Computed values

Formula; Space group; Case; Theory; Remark; Result
gas-phase dissociative electron attachment e⁻ + AlBr3(thf) → AlBr2(thf)⁻ + Br; -; thf: tetrahydrofuran; r²SCAN-D4//ωB97X-D3(BJ); not checked against measurements; thermochemical threshold energy at 0 K 3.21 eV
intermediate minimum on the potential energy surface for the gas-phase ligand exchange MoCl4 + Al(CH3)3 → Mo(CH3)Cl3 + Al(CH3)2Cl; -; on the triplet surface, with both reactant-side and product-side bonds; ωB97X-D3(BJ) (ωB97X-V for some structures); -; entropy at 298 K and 1 bar relative to the separated reactants -185.0 J/(mol K)
boron at the Σ13 (510)[001] symmetric tilt boundary of body-centered cubic Mo; -; areal solute density 1/0.76 nm⁻²; RPBE; the same calculation in r2SCAN missed its lab check; segregation energy from an interstitial site in bulk Mo (negative if bound) (most stable site) -3.63 eV
an isolated pair of neutral Ga and Hg atoms; -; lowest electronic state found; scalar-relativistic r²SCAN; -; "energy of the next electron configuration found above the lowest (2.4 Å apart) 0.71 eV; energy of the next electron configuration found above the lowest (2.6 Å apart) 0.49 eV"
P42/nmc tetragonal HfO2 containing 18.8% tin on the metal sites; -; stress-free, Hf26Sn6O64 SQS supercell, one configuration; HSE06 on r²SCAN+rVV10 geometries; "not checked against measurements; the tetragonal cell is distorted, and is tetragonal only on average"; "highest filled level relative to the polar Pca21 phase's (aligned at the anions) -0.08 eV; lowest empty level relative to the polar Pca21 phase's (aligned at the anions) 0.08 eV"
the gas-phase dissociative ionization e⁻ + nPr → C2H4 + CH3⁺ + 2 e⁻; -; parent molecule: propyl radical; r²SCAN-D4//ωB97X-D3(BJ); not checked against measurements; thermochemical threshold energy at 0 K 11.22 eV
Σ55 (9-52)[11-2] symmetric tilt grain boundary in bcc W; -; -; r²SCAN; -; radius of the largest interstitial hole, to the nearest nucleus 2.23 Å
Ru2Si; Pnma; O substituting for Ru in an off-center position, Ru (4c), 1NN: Si, 2.44 Å; r²SCAN + defect scattering theory; "not checked against measurements; another form has nearly the same energy"; "residual resistivity in the dilute limit (averaged over directions) 54.1 μΩ cm per at.%; residual resistivity in the dilute limit (along a) 72.3 μΩ cm per at.%; residual resistivity in the dilute limit (along b) 32.9 μΩ cm per at.%; residual resistivity in the dilute limit (along c) 57.0 μΩ cm per at.%"
4H-carborundum; P63mc; calcium dopant on a silicon site, ground-state configuration in each charge state; HSE; not checked against measurements; "relaxation volume (charge -2, Fermi level at the valence band top) 15.0 Å³; relaxation volume (charge -2, Fermi level at the conduction band bottom) 14.3 Å³; slope of the formation energy with tensile biaxial strain in the (001) plane (charge -2, Fermi level at the valence band top) -382 meV/%; slope of the formation energy with tensile strain under uniaxial stress along [100] (charge -2, Fermi level at the valence band top) -151 meV/%"
SiHOCH3* dissociation to CH3O* + SiH* on TaSi2(10-12)-Si; -; -; harmonic transition-state theory on rev-vdW-DF2; "this method missed its lab check on barriers; the surface itself rearranges"; "log10 of the forward rate constant in s⁻¹ (200 °C) 10.7; log10 of the forward rate constant in s⁻¹ (300 °C) 11.0; log10 of the forward rate constant in s⁻¹ (400 °C) 11.2"
MgO(100) at zero adsorbate coverage; -; top Mg atom (originally bonded to 5 O) carrying 2 CH3COO (the surface has 2 H on its O atoms), 1.41 nm² surface cell; r²SCAN+rVV10; a state may be metastable; "Bader charge of the Mg atom 1.75 e; total Bader charge of the ligands -1.78 e; outward displacement of the Mg atom 1.07 Å; length of the Mg atom's shortest bond to the surface 1.98 Å; number of the Mg atom's remaining bonds to the surface 2"
RuAl(110) (clean surface); -; "surface Ru atom (bonded to H, 6 Al and 4 Ru, and to C of the adsorbate; 0.1 Å above the adsorbate-free surface's top heavy atom; one of 2 alike) beside reacted InMe3 (split into CH3In (on Al and Ru) and 2 × CH3 (on Al and Ru)), θ = 1.00 nm⁻²"; PBEsol ΔSCF on r²SCAN+rVV10 geometries; "its lab check passed, but had no case like this; its calibration, in a metal, may not carry over; other products may be lower"; core-level Ru 3d5/2 binding energy (from the Fermi level, calibrated to one measured line) 278.80 eV
3R-MoS2; R3m; Ge on S's site, on the 3a site with 3 Mo neighbours at a mean 2.40 Å; r²SCAN+rVV10; the spin is unsure; "unpaired electrons (charge -1) 1; unpaired electrons (charge -2) 0.0; local moment on the Ge atom (charge -1, in its PAW sphere) 0.27 μB"
the gas-phase dissociative ionization e⁻ + InMe(NCO) → In(NCO)⁺ + CH3 + 2 e⁻; -; -; B2GP-PLYP-D3(BJ)//ωB97X-D3(BJ); not checked against measurements; thermochemical threshold energy at 0 K 9.96 eV
low-density amorphous structure of InGaZnO4 at 4.75 grams per cubic centimetre; -; "In atom (neighbours O at 1.99, 2.05, 2.09 and 2.11 Å; nearest metal In at 3.21 Å; 3.85 Å from the defect) at interstitial H (charge +1; as a hydroxyl; nearest metals Ga at 2.4 Å, In at 2.7 Å, Ga at 3.3 Å, Zn at 3.5 Å and Ga at 3.7 Å)"; LAK ΔSCF on r²SCAN geometries; "not checked against measurements; a learned potential made the glass; without the cell's charged background, about 0.2 eV higher per unit of positive charge"; core-level In 3d binding-energy shift (relative to its element's mean in the defect-free film) 0.21 eV
Si-N bond-breaking reaction in wet etching of silicon nitride by aqueous F⁻ (cluster model Si(OH)3-NHSiH3); -; 1 further explicit water, etchant at 1 mol/L, associative path; DLPNO-CCSD(T)/CBS//B3LYP-D4 plus ωB97M-V/SMD solvation; "this method missed its lab check; in ωB97M-V/SMD it lies below a neighboring minimum, so is no barrier from that side; with so few waters the separated reactants lie too high, so the etchant seems too reactive"; "Gibbs energy of the second transition state relative to the separated reactants (H transfer, 25 °C) 31.7 kJ/mol; Gibbs energy of the third transition state relative to the separated reactants (Si-N breaks and H transfer, 25 °C) 30.5 kJ/mol"
scission of Pt(CH3)* into Pt(CH2)* and H* on the (011) face of PtSi terminated by Si (axes b < a < c); -; -; rev-vdW-DF2; "this method missed its lab check; the barrier may be too low, as DFT didn't follow the whole path"; activation barrier from the adsorbed reactant 0.82 eV
the gas-phase dissociative electron attachment e⁻ + SF4Cl → SF3Cl + F⁻; -; -; PBE0-D3(BJ)//ωB97X-D3(BJ); not checked against measurements; thermochemical threshold energy at 0 K -1.26 eV
amorphous In-Ga-Zn oxide (In:Ga:Zn = 1:3:2); -; "In atom (bonded to 5 O; 3.54 Å from the defect) at an O vacancy holding one H (charge -1; as H on metal; the missing O was bonded to 1 In and 2 Ga; nearest metals Ga at 1.5 Å, Ga at 1.7 Å, In at 2.7 Å, Zn at 3.1 Å and In at 3.5 Å)"; r²SCAN; "such values missed their lab check, which had only other elements; a learned potential made the glass; metals trap two of the electrons, and in HSE06 such forms are almost never as stable as charge +1"; "quadrupole coupling C_Q of ¹¹⁵In -212 MHz; field-gradient asymmetry η 0.84"
gas-phase reaction Hdmap → CH3N(CH3)CH2CHCH2 + H2O; -; Hdmap: 1-dimethylamino-2-propanol; r²SCAN+rVV10//PBE0-D3(BJ); not checked against measurements; reaction enthalpy at 298 K 76.5 kJ/mol
amorphous SiO2 with 4.1 OH per nm²; -; "reaction Ru(tmm)(CO)3 → Ru(tmm)(CO)2* + CO (Ru(tmm)(CO)3 = tricarbonyl(trimethylenemethane)ruthenium) at a full inhibitor layer of 1,3-dimethylimidazol-2-ylidene (bound by IMe + H* → C5H9N2*; 0.7 per nm²), 1.45 nm² cell, gas at 10 Pa"; transition-state theory on optB88-vdW//r²SCAN+rVV10; "not checked against measurements; one patch of a glass that a learned potential made; the slab has a lower form; with estimated vibrations"; log10 of the rate constant of desorption of the gaseous product in s⁻¹ (250 °C) 12.5
interstitial B atom in the subsurface layers of the Co/Si-terminated CoSi(100) slab; -; 1.3 B atoms/nm², lowest-energy site within 2.15 Å below the surface; rev-vdW-DF2; "this method missed its lab check on pure metals; a host atom moved far off its site; metastable, as a structure with a displaced host atom lies lower; reference state: run without spin, though it may be magnetic"; energy relative to B on the surface 0.40 eV
initially bare monoclinic HfO2 (-111) surface at a HBr coverage of 3.1 nm⁻²; -; removal of one surface atom as H2O(g), 1.31 nm² surface cell; RPBE//r²SCAN+rVV10; "not checked against measurements; a rebuilt layer, which a real surface needn't reach; an upper bound"; removal energy (at the easiest site found, with any ligands taken from the surface) 0.78 eV
aqueous cleavage of the Si-H bond of Si(SiH3)(CH3)(OH)-H (a cluster model of silicon with carbon) by HF; -; with 3 extra explicit water molecules and 1 M etchant, via an associative route; r²SCAN-D4/SMD//B3LYP-D4; this method missed its lab check; "Gibbs energy barrier at 25 °C (largest rise from the reactants or any minimum reached first) 63.0 kJ/mol; log10 of the Eyring rate per bond in s⁻¹ (25 °C, 1 mol/L of etchant) 1.7"